Simulation summary

Calculations on the reaction O(surface) + 2 HBr(g) → 2 Br(surface) + H2O(g) on initially bare (110) surface of rutile TiO2 after exchanging 5.2 oxygen atoms per square nanometer for 2 bromine atoms apiece (surface unit cell of 1.15 nm²) with r2SCAN+rVV10 (remark: not checked against measurements; a rebuilt layer, which a real surface needn't reach; sensitive to the slab's thickness) yield a mean ΔE_rxn from zero up to this coverage of -0.47 eV and an incremental reaction energy, averaged from 3.5 per nm² up to this coverage of 0.34 eV.
With rev-vdW-DF2//r2SCAN+rVV10, we obtain for the reaction Br(g) → Br(surface) on initially bare Ge(100), with buckled dimers (p(2×2)), after adsorbing 7.8 Br per nm² (1.28 nm² cell) (remark: r2SCAN+rVV10 missed its lab check on metals; a rebuilt layer, which a real surface needn't reach) a mean ΔE_rxn from zero up to this coverage of -2.72 eV.
Calculations on the reaction 1/2 I2(g) → I(surface) on I-covered Al(110) at a coverage of 13.3 I atoms/nm², starting from the clean surface (surface unit cell of 0.90 nm²) with rev-vdW-DF2//r2SCAN+rVV10 (remark: r2SCAN+rVV10 missed its lab check; a rebuilt layer, which a real surface needn't reach) yield a mean ΔE_rxn from zero up to this coverage of -1.19 eV and an incremental reaction energy, averaged from 8.9 per nm² up to this coverage of -0.74 eV.
Calculations on the reaction F(g) → F(surface) on diamond(100) slab with F surface coverage of 23.7 atoms per square nanometre, built from the bare (2×1) surface with symmetric dimers (surface unit cell of 1.01 nm²) with RPBE//r2SCAN+rVV10 (remark: r2SCAN+rVV10 missed its lab check on metals; a rebuilt layer, which a real surface needn't reach; r2SCAN+rVV10's magnetism here may be an artefact) yield a mean ΔE_rxn from zero up to this coverage of -3.67 eV.
With r2SCAN+rVV10, we obtain for the reaction N(surface) + 3 HCl(g) → 3 Cl(surface) + NH3(g) on AlN(10-10), starting from the clean surface, with 1.1 N per nm² each exchanged for 3 Cl (surface unit cell of 0.93 nm²) (remark: not checked against measurements) a mean ΔE_rxn from zero up to this coverage of -5.47 eV.
Calculations on the reaction HBr(g) → HBr(surface, split or whole) on α-quartz SiO2(0001) slab with 1.4 HBr adsorbed per nm² of its initially bare, Si–O–Si-bridged face (surface unit cell of 1.44 nm²) with HSE06//r2SCAN+rVV10 (remark: not checked against measurements; a rebuilt layer, which a real surface needn't reach) yield a mean ΔE_rxn from zero up to this coverage of -0.62 eV and an incremental reaction energy, averaged from 0.7 per nm² up to this coverage of -0.61 eV.
Calculations on the reaction O(surface) + 2 HCl(g) → 2 Cl(surface) + H2O(g) on chlorine-modified amorphous HfO2 (bare starting surface, 7.5 substitutions/nm², each replacing one O with 2 Cl) (surface unit cell of 1.20 nm²) with RPBE//r2SCAN+rVV10 (remark: not checked against measurements; a rebuilt layer, which a real surface needn't reach; one patch of a glass that a learned potential made; the slab may be too thin) yield a mean ΔE_rxn from zero up to this coverage of -0.53 eV and an incremental reaction energy, averaged from 5.0 per nm² up to this coverage of -0.23 eV.
Calculations on the reaction OH(surface) + 1/2 Br2(g) → Br(surface) + 1/2 O2(g) + 1/2 H2(g) on Br-substituted, OH-terminated amorphous InGaZnO4 (rearranged, 3.4 OH nm⁻² replaced) (surface unit cell of 1.16 nm²) with RPBE//r2SCAN+rVV10 (remark: not checked against measurements; a rebuilt layer, which a real surface needn't reach; one patch of a glass that a learned potential made) yield a mean ΔE_rxn from zero up to this coverage of 1.14 eV.